Calculations on a W interstitial in wurtzite GaN (charge +3, spin 1/2, about Cs symmetry, nucleus: Ga with 3 N at 1.94 to 1.95 Å, 1 W at 2.40 Å and 5 Ga at 2.48 to 2.56 Å, part of the defect, 2.4 Å from the atom with the most spin) with PBEsol on HSE06 geometries (remark: the isotropic part lacks core polarization) yield an A_iso(⁶⁹Ga) of -286 MHz and a Ga-69 dipolar hyperfine constant A_dip (A∥ = A_iso + 2A_dip) of -5.41 MHz.

Calculations on a pair made of a Mg substitutional on Zn and a Zn vacancy in InGaZnO4 (P2/m) (Ga and Zn ordered in rows, charge -1, spin 1/2, about C1 symmetry, nucleus: Ga with 5 O at 1.87 to 2.15 Å, 1.89 Å from the atom with the most spin) with PBEsol on HSE06 geometries (remark: this charge is never the stable one; the isotropic part lacks core polarization) yield an A_iso(⁶⁹Ga) of -82.8 MHz and a Ga-69 dipolar hyperfine constant A_dip (A∥ = A_iso + 2A_dip) of -1.07 MHz.